Calculated properties

Calculations on In2Al3P4As [R3m] with PET-OMAD-S (machine-learned potential) yield a ΔEf of -0.4 eV atom⁻¹.

With PBEsol, we obtain for ordered Zr0.5Ti0.5GeSb [P4mm, no. 99] (remark: without LO-TO splitting) a highest phonon wavenumber at q = 0 (without LO–TO splitting) of 260 cm-1.

Calculations on La2ZnAl3 [R-3m] with LDA yield a lowest optical phonon frequency at Γ (imaginary shown as negative) of 108.6 cm-1.

With r2SCAN, we obtain for SrMgZn2 [Amm2, no. 38] an average DOS within approximately ±0.2 eV of the Fermi level of 0.506 states/eV per atom, a ⟨vF⟩ of 6.129 10⁵ m/s, a Drude ħω_p (rms average over x, y and z) of 5.116 eV and a product of resistivity and electron mean free path, averaged over directions of 14.48 10⁻¹⁶ Ω m².

With r2SCAN, we obtain for ZrTa5Pt2 [P-4m2] (on the lattice of TiTa5Pt2) a phonon-induced electrical resistivity parallel to the basal plane at 300 K of 122.1 uOhm cm, a phonon-limited resistivity along the c axis at 300 K of 76.91 uOhm cm, a λe-ph of 0.661 and a 300 K electron mean free path of 3.265 nm.

Calculations on MgAgF4 [P21/c, no. 14] with r2SCAN yield a V/N of 12 Å^3/atom.

With r2SCAN+SOC, we obtain for V2CrS6 [P-31m, no. 162] a calculated energy band gap of 0.0 eV.

Calculations on ordered In0.6Ga0.4P0.6Sb0.4 [R3m, no. 160] (+3% uniaxial strain along [1-100]) with PBEsol yield a lowest optical phonon frequency at Γ (imaginary shown as negative) of 24.66 cm-1.